DFT results

monoclinic Na2CuNiF6 (sodium copper nickel fluoride) [P2_1/c] | a study of an altermagnet's splitting in HSE06 (with r²SCAN's k-mesh correction) (remark: from a coarse k-mesh) | average altermagnetic splitting ⟨ΔE⟩ from HSE06: 0.027 eV
orthorhombic YCrS3 (yttrium chromium sulfide) [Pnma] | a test of r²SCAN's magnetic order (no splitting calculated) | average altermagnetic splitting ⟨ΔE⟩ from HSE06: 0.000 eV
triclinic MnFe3O2(PO4)2 [P-1] | a test of r²SCAN+U's magnetic order (no splitting calculated) (remark: not an altermagnet) | average altermagnetic splitting ⟨ΔE⟩ from HSE06: 0.000 eV
tetragonal K2MoBr6 (potassium molybdenum bromide) [P4/mnc] | a test of r²SCAN+U+rVV10's magnetic order (no splitting calculated) | average altermagnetic splitting ⟨ΔE⟩ from HSE06: 0.000 eV
triclinic Ti4O7 (tetratitanium heptoxide) [P1] | a test of r²SCAN+U's magnetic order (no splitting calculated) (remark: not an altermagnet) | average altermagnetic splitting ⟨ΔE⟩ from HSE06: 0.000 eV
monoclinic AgNiSbXeF11 [C2/c] | a study of an altermagnet's splitting in HSE06 (with r²SCAN's k-mesh correction) (remark: from a coarse k-mesh) | average altermagnetic splitting ⟨ΔE⟩ from HSE06: 0.047 eV
monoclinic Ag2TaXeF11 [Cm] | a study of an altermagnet's splitting in HSE06 (with r²SCAN+rVV10's k-mesh correction) (remark: from a coarse k-mesh) | average altermagnetic splitting ⟨ΔE⟩ from HSE06: 0.008 eV
Fe2O(O2)2 [Imm2] | HSE06 | average altermagnetic splitting ⟨ΔE⟩ from HSE06: 0.187 eV
monoclinic KV2I6 (potassium vanadium iodide) [C2/m] | a test of r²SCAN+U+rVV10's magnetic order (no splitting calculated) (remark: not an altermagnet) | average altermagnetic splitting ⟨ΔE⟩ from HSE06: 0.000 eV
tetragonal FeVO4 (ferric vanadate) [I4_1md] | HSE06 | average altermagnetic splitting ⟨ΔE⟩ from HSE06: 0.118 eV
orthorhombic CuGeO3 (copper germanate) [Pnma] | a study of an altermagnet's splitting in HSE06 (with r²SCAN+U's k-mesh correction) (remark: from a coarse k-mesh) | average altermagnetic splitting ⟨ΔE⟩ from HSE06: 0.013 eV
AgFe4F14 [P-1] | a test of r²SCAN+U's magnetic order (no splitting calculated) (remark: not an altermagnet) | average altermagnetic splitting ⟨ΔE⟩ from HSE06: 0.000 eV
monoclinic Cu2Ni7O12 (copper nickel oxide) [C2/m] | HSE06 | average altermagnetic splitting ⟨ΔE⟩ from HSE06: 0.055 eV
Mn4HTe2Br3 [P21] | HSE06 | average altermagnetic splitting ⟨ΔE⟩ from HSE06: 0.406 eV
monoclinic ScMoO2 (scandium molybdenum oxide) [C2/c] | a test of r²SCAN+U's magnetic order (no splitting calculated) (remark: not an altermagnet) | average altermagnetic splitting ⟨ΔE⟩ from HSE06: 0.000 eV
rhombohedral TiVO3 (titanium vanadium oxide) [R3c] | HSE06 | average altermagnetic splitting ⟨ΔE⟩ from HSE06: 0.027 eV
hexagonal Mg2V3O8 (magnesium vanadium oxide) [P6_3mc] | a test of r²SCAN+U's magnetic order (no splitting calculated) (remark: not an altermagnet, but too close in energy to one to be ranked) | average altermagnetic splitting ⟨ΔE⟩ from HSE06: 0.000 eV
LiMo2O4 [Imma] | a test of r²SCAN+U's magnetic order (no splitting calculated) (remark: not an altermagnet, but too close in energy to one to be ranked) | average altermagnetic splitting ⟨ΔE⟩ from HSE06: 0.000 eV
hexagonal CuCrS2 (copper chromium disulfide) [P6_3mc] | a study of an altermagnet's splitting in HSE06 (with r²SCAN's k-mesh correction) (remark: from a coarse k-mesh) | average altermagnetic splitting ⟨ΔE⟩ from HSE06: 0.019 eV
post-perovskite sodium nickel fluoride | a study of an altermagnet's splitting in HSE06 (with r²SCAN's k-mesh correction) (remark: from a coarse k-mesh) | average altermagnetic splitting ⟨ΔE⟩ from HSE06: 0.002 eV
SrPrTc2O5N [I222] | HSE06 | average altermagnetic splitting ⟨ΔE⟩ from HSE06: 0.067 eV
orthorhombic Co2IBr3 [P222_1] | a study of an altermagnet's splitting in HSE06 (with r²SCAN+U's k-mesh correction) (remark: from a coarse k-mesh) | average altermagnetic splitting ⟨ΔE⟩ from HSE06: 0.036 eV
triclinic AuSb2Xe2F12 [P-1] | a test of r²SCAN+rVV10's magnetic order (no splitting calculated) | average altermagnetic splitting ⟨ΔE⟩ from HSE06: 0.000 eV
monoclinic CrVBO5 [C2/c] | a test of r²SCAN's magnetic order (no splitting calculated) (remark: not an altermagnet) | average altermagnetic splitting ⟨ΔE⟩ from HSE06: 0.000 eV